Hg (P6/mmm), r2SCAN structure
functional: LAK + Boltzmann transport with a constant mean free path
remark: the same calculation in r2SCAN missed its lab check; the lattice has imaginary phonons at 295 K in one or more functionals
normal Hall coefficient at 295 K (low field along a, negative for n-type conduction): -12.5 ×10⁻¹⁰ m³/C
295 K low-field ordinary Hall coefficient (B along c, electrons negative, holes positive): -13.2 ×10⁻¹⁰ m³/C
orientation-averaged normal Hall coefficient at 295 K (low field, negative for n-type conduction): -12.7 ×10⁻¹⁰ m³/C

monoclinic Re2BiO6 (#15), r2SCAN structure, axes b < c < a
functional: HSE06 + Boltzmann transport with a constant relaxation time
remark: the same calculation in r2SCAN missed its lab check on Hall coefficients for a constant mean free path; so anisotropic that a polycrystal's value can lie far from the mean
orientation-averaged normal Hall coefficient at 295 K (low field, negative for n-type conduction): -5.76 ×10⁻¹⁰ m³/C

rutile NbO2 (P42/mnm), r2SCAN structure
functional: PBEsol + Boltzmann transport with a constant relaxation time
remark: the same calculation in r2SCAN missed its lab check on Hall coefficients for a constant mean free path; the lattice has imaginary phonons at 295 K in one or more functionals; so anisotropic that a polycrystal's value can lie far from the mean
normal Hall coefficient at 295 K (low field along a, negative for n-type conduction): -1.49 ×10⁻¹⁰ m³/C
295 K low-field ordinary Hall coefficient (B along c, electrons negative, holes positive): -1.33 ×10⁻¹⁰ m³/C
orientation-averaged normal Hall coefficient at 295 K (low field, negative for n-type conduction): -1.44 ×10⁻¹⁰ m³/C

YPd2Ga (Pnma), r2SCAN structure, axes c < b < a
functional: PBEsol + Boltzmann transport with a constant relaxation time
remark: the same calculation in r2SCAN missed its lab check on Hall coefficients for a constant mean free path
normal Hall coefficient at 295 K (low field along a, negative for n-type conduction): 1.40 ×10⁻¹⁰ m³/C
ordinary Hall coefficient R0 at 295 K in a weak field parallel to b (negative for electron-like carriers): 2.49 ×10⁻¹⁰ m³/C
295 K low-field ordinary Hall coefficient (B along c, electrons negative, holes positive): 2.17 ×10⁻¹⁰ m³/C
orientation-averaged normal Hall coefficient at 295 K (low field, negative for n-type conduction): 2.02 ×10⁻¹⁰ m³/C